Simulation summary

Formula  Space group  Method  n∞  Electronic part of the relative permittivity (εel)  Index of refraction n for 589 nm light  Static electronic birefringence  Δn at 589 nm  Abbe number
Li₂Sb(CO₃)(PO₄)  P2₁/m, monoclinic  r2SCAN shifted to the HSE06 gap  1.69  2.87  1.72  0.068  0.076  37